- Cs3PO4 in Pnma, (100) surface: r²SCAN surface energy γ 0.2 J m⁻²
- scandium titanium nitride (Sc₃TiN₄) in #65: r²SCAN root-mean-square Fermi speed ⟨v_F²⟩^(1/2) 7.36 10⁵ m/s, plasma energy along the a direction 4.71 eV, unscreened plasma frequency along b 4.68 eV, c-axis plasma frequency 4.89 eV